Ba4In2S5Te2 [P4/mbm], (100) surface, 12.7 Å film by DFT (PBE) => ionization energy 4.91 eV
Mo4SeTe7 [P3m1], Sb substituting for Te (site 3 of 7), 1 in 21 by r2SCAN meta-GGA (remark: doubtful: it includes the strain energy of another functional's geometry) => substitutional energy 1.24 eV
Rh2SiGe [Pmc2_1] by PET-OMAD-S (machine-learned potential) => atomic volume 14.1 Å3/atom
In5AlAs4P2 [Pmm2] by PBE0@PBE => calculated bandgap energy 1.58 eV
TiMoC [I-4m2] by DFT-LDA => electronic DOS in a window of about ±0.2 eV centered on the Fermi energy 0.596 states/eV per atom
D024 TiPd3(0001) slab [P6_3/mmc], film thickness 4.5 Å by DFT (PBE) => average nearest-neighbor distance 2.539 Å, film thickness measured between the outermost atomic centers 2.337 Å, minimum nearest-neighbour distance 2.539 Å
Ti2Pt2SiGe [P-4m2], Cu substituting for Pt, 1 in 8 by r2SCAN meta-GGA => net μ_spin per cell 0.969 μ_B, max. atomic spin moment ms 0.149 μ_B
InGa3Te4 [P3m1], Zn substituting for In, 1 in 4 by PBE+D3(BJ) => substitutional energy 0.38 eV